oxygen-deficient ferroelectric o-phase Hf$_{0.5}$Zr$_{0.5}$O$_{2}$ (Pca2_1), uncompensated, O-site vacancy fraction 6.25%, fully relaxed, single Hf$_{16}$Zr$_{16}$O$_{60}$ SQS | PBEsol (remark: not checked against measurements) | Hill bulk modulus, B$_{H}$ 194 GPa | Hill average of the shear modulus, μ$_{H}$ 102 GPa